{"formula": "(-111)-oriented monoclinic ZrO2 after surface hydroxylation (4.5 × 10¹⁴ OH/cm² in bridging sites)", "case": "surface Zr atom (bonded to 7 O, and to O of the adsorbate; 1.7 Å below the adsorbate-free surface's top heavy atom) beside adsorbed atomic O, coverage 0.75 per nm²", "xc": "r2SCAN ΔSCF on r2SCAN+rVV10 geometries", "remark": "its lab check passed, but had no case like this; its calibration, in a metal, may not carry over; a bond of the surface opens; less sure for a transition metal in a compound", "Zr 3d5/2 BE (vs. E_vac of the adsorbate-free surface, one-point calibration to experiment) [eV]": 186.29}